{"compound": "orthorhombic Ca₂CuSi", "space_group": "Amm2, orthorhombic", "method": "r²SCAN", "mass per unit volume [g cm⁻³]": 2.955, "average nearest-neighbour interatomic distance [Å]": 2.640, "a-axis lattice constant [Å]": 4.274, "lattice constant b [Å]": 4.567, "length of lattice vector c [Å]": 9.893, "Cu-site bond length averaged over the 2 nearest neighbours [Å]": 2.320}
{"compound": "Cs2LiAg3F6", "space_group": "C2", "method": "r²SCAN", "mass per unit volume [g cm⁻³]": 5.573, "average nearest-neighbour interatomic distance [Å]": 2.266, "a-axis lattice constant [Å]": 6.036, "lattice constant b [Å]": 11.63, "length of lattice vector c [Å]": 6.096, "β (conventional cell) [degrees]": 98.46}
{"compound": "monoclinic La₃Y₃InGa₂Ge₃", "space_group": "C2, monoclinic", "method": "r²SCAN", "mass per unit volume [g cm⁻³]": 6.089, "average nearest-neighbour interatomic distance [Å]": 2.882, "a-axis lattice constant [Å]": 9.414, "lattice constant b [Å]": 11.29, "length of lattice vector c [Å]": 6.116, "β (conventional cell) [degrees]": 104.2}
{"compound": "tetragonal ordered MgSe₀.₅S₀.₅", "space_group": "P4/nmm, tetragonal", "system": "(2+2) SL", "method": "r²SCAN", "mass per unit volume [g cm⁻³]": 3.492, "average nearest-neighbour interatomic distance [Å]": 2.592, "a-axis lattice constant [Å]": 3.775, "length of lattice vector c [Å]": 10.65, "Se–neighbour distance averaged over the 6 closest atoms [Å]": 2.697, "S–neighbour distance averaged over the 6 closest atoms [Å]": 2.638}
{"compound": "monoclinic Cu₂HgSiSTe₃", "space_group": "Cm, monoclinic", "method": "r²SCAN", "mass per unit volume [g cm⁻³]": 6.230, "average nearest-neighbour interatomic distance [Å]": 2.417, "a-axis lattice constant [Å]": 8.465, "lattice constant b [Å]": 8.507, "length of lattice vector c [Å]": 7.040, "β (conventional cell) [degrees]": 125.9}
{"compound": "monoclinic BaSr₅SPo₃Te₂", "space_group": "Cm, monoclinic", "method": "HSE", "mass per unit volume [g cm⁻³]": 5.438, "average nearest-neighbour interatomic distance [Å]": 3.284, "a-axis lattice constant [Å]": 20.74, "lattice constant b [Å]": 4.736, "length of lattice vector c [Å]": 9.521, "β (conventional cell) [degrees]": 103.4}
{"compound": "monoclinic Ba₂Al₂O₅", "space_group": "C2/m, monoclinic", "method": "r²SCAN", "mass per unit volume [g cm⁻³]": 5.341, "average nearest-neighbour interatomic distance [Å]": 1.999, "a-axis lattice constant [Å]": 10.39, "lattice constant b [Å]": 3.838, "length of lattice vector c [Å]": 6.505, "β (conventional cell) [degrees]": 101.7}
{"compound": "monoclinic Al₃In₃SbAs₅", "space_group": "Cm, monoclinic", "method": "r²SCAN", "mass per unit volume [g cm⁻³]": 4.699, "average nearest-neighbour interatomic distance [Å]": 2.529, "a-axis lattice constant [Å]": 7.318, "lattice constant b [Å]": 12.62, "length of lattice vector c [Å]": 7.467, "β (conventional cell) [degrees]": 109.1}
{"compound": "trigonal Sn₄Si₃C", "space_group": "P3m1, trigonal", "method": "r²SCAN", "mass per unit volume [g cm⁻³]": 4.861, "average nearest-neighbour interatomic distance [Å]": 2.397, "a-axis lattice constant [Å]": 4.078, "length of lattice vector c [Å]": 13.55, "mean distance between the Sn site and its first-shell neighbors [Å]": 2.543}
{"compound": "monoclinic TiV", "space_group": "P2₁/m, monoclinic", "method": "GGA-PBEsol", "mass per unit volume [g cm⁻³]": 5.584, "average nearest-neighbour interatomic distance [Å]": 2.543, "a-axis lattice constant [Å]": 2.744, "lattice constant b [Å]": 4.193, "length of lattice vector c [Å]": 5.221, "β (conventional cell) [degrees]": 101.9}
{"compound": "hexagonal YHfB₄", "space_group": "P6/mmm, hexagonal", "system": "(2+2) SL", "method": "r²SCAN", "mass per unit volume [g cm⁻³]": 7.876, "average nearest-neighbour interatomic distance [Å]": 2.101, "a-axis lattice constant [Å]": 3.203, "length of lattice vector c [Å]": 14.74, "Y–neighbour distance averaged over the 12 closest atoms [Å]": 2.701, "Hf–neighbour distance averaged over the 12 closest atoms [Å]": 2.524}
{"compound": "trigonal MoAlGe", "space_group": "P3₂12, trigonal", "method": "r²SCAN", "mass per unit volume [g cm⁻³]": 7.257, "average nearest-neighbour interatomic distance [Å]": 2.618, "a-axis lattice constant [Å]": 4.819, "length of lattice vector c [Å]": 6.674, "Al-site bond length averaged over the 10 nearest neighbours [Å]": 2.719}
{"compound": "tetragonal LaTeBr", "space_group": "P4/nmm, tetragonal", "method": "r²SCAN", "mass per unit volume [g cm⁻³]": 6.187, "average nearest-neighbour interatomic distance [Å]": 3.204, "a-axis lattice constant [Å]": 4.688, "length of lattice vector c [Å]": 8.462, "Br-site bond length averaged over the 8 nearest neighbours [Å]": 3.245}
{"compound": "rhombohedral W₂TaVC₄", "space_group": "R3̄m, rhombohedral", "method": "r²SCAN", "mass per unit volume [g cm⁻³]": 13.15, "average nearest-neighbour interatomic distance [Å]": 2.160, "a-axis lattice constant [Å]": 3.074, "length of lattice vector c [Å]": 29.98, "W-site bond length averaged over the 6 nearest neighbours [Å]": 2.177}
{"compound": "monoclinic BaSrSnTe₃", "space_group": "C2/m, monoclinic", "method": "GGA-PBEsol", "mass per unit volume [g cm⁻³]": 5.499, "average nearest-neighbour interatomic distance [Å]": 3.224, "a-axis lattice constant [Å]": 24.27, "lattice constant b [Å]": 4.680, "length of lattice vector c [Å]": 8.189, "β (conventional cell) [degrees]": 109.4}
{"compound": "trigonal ScPd₂Mg₂", "space_group": "P3̄m1, trigonal", "method": "r²SCAN", "mass per unit volume [g cm⁻³]": 5.228, "average nearest-neighbour interatomic distance [Å]": 2.731, "a-axis lattice constant [Å]": 4.515, "length of lattice vector c [Å]": 5.514, "Mg-site bond length averaged over the 11 nearest neighbours [Å]": 3.002}
{"compound": "Cs3BS3", "space_group": "P63/m", "method": "r²SCAN", "mass per unit volume [g cm⁻³]": 2.310, "average nearest-neighbour interatomic distance [Å]": 2.547, "a-axis lattice constant [Å]": 12.86, "length of lattice vector c [Å]": 5.076, "nearest-neighbor distance averaged over S atoms [Å]": 1.839}
{"compound": "TiRhAg", "space_group": "C2/c", "method": "r²SCAN", "mass per unit volume [g cm⁻³]": 9.236, "average nearest-neighbour interatomic distance [Å]": 2.597, "a-axis lattice constant [Å]": 4.940, "lattice constant b [Å]": 8.224, "length of lattice vector c [Å]": 4.886, "β (conventional cell) [degrees]": 110.4}
{"compound": "tetragonal zinc germanate (Zn₂GeO₄)", "space_group": "I4̄2m, tetragonal", "method": "r²SCAN", "mass per unit volume [g cm⁻³]": 4.850, "average nearest-neighbour interatomic distance [Å]": 1.817, "a-axis lattice constant [Å]": 4.744, "length of lattice vector c [Å]": 8.137, "Ge-site bond length averaged over the 4 nearest neighbours [Å]": 1.756, "experiment": "Zn2GeO4 (hexagonal, R-3): density 4.82 g/cm³"}
{"compound": "Cd2Zn", "space_group": "C2/m", "method": "GGA-PBEsol", "mass per unit volume [g cm⁻³]": 8.406, "average nearest-neighbour interatomic distance [Å]": 2.729, "a-axis lattice constant [Å]": 4.364, "lattice constant b [Å]": 4.089, "length of lattice vector c [Å]": 6.491, "β (conventional cell) [degrees]": 98.14}
{"compound": "triclinic LiSn₂Br₅", "space_group": "P1, triclinic", "method": "GGA-PBEsol", "mass per unit volume [g cm⁻³]": 4.208, "average nearest-neighbour interatomic distance [Å]": 2.659, "a-axis lattice constant [Å]": 5.999, "lattice constant b [Å]": 6.980, "length of lattice vector c [Å]": 7.002, "mean distance between the Br site and its first-shell neighbors [Å]": 2.904}
{"compound": "hexagonal Zr₃RhAl₃Ge₂", "space_group": "P6̄2m, hexagonal", "method": "GGA-PBEsol", "mass per unit volume [g cm⁻³]": 6.553, "average nearest-neighbour interatomic distance [Å]": 2.639, "a-axis lattice constant [Å]": 6.670, "length of lattice vector c [Å]": 3.964, "Rh-site bond length averaged over the 9 nearest neighbours [Å]": 2.625}
{"compound": "rhombohedral Ta₂GaC", "space_group": "R3m, rhombohedral", "method": "r²SCAN", "mass per unit volume [g cm⁻³]": 13.03, "average nearest-neighbour interatomic distance [Å]": 2.332, "a-axis lattice constant [Å]": 3.087, "length of lattice vector c [Å]": 20.55, "Ta-site bond length averaged over the 3 nearest neighbours [Å]": 2.178, "experiment": "Ta2GaC (P63/mmc): density 13.05 g/cm³ (theoretical density from lattice parameters)"}
{"compound": "tetragonal KNa₂CuO₂", "space_group": "I4/mmm, tetragonal", "method": "GGA-PBEsol", "mass per unit volume [g cm⁻³]": 3.084, "average nearest-neighbour interatomic distance [Å]": 2.135, "a-axis lattice constant [Å]": 4.642, "length of lattice vector c [Å]": 9.026, "K-site bond length averaged over the 22 nearest neighbours [Å]": 3.380}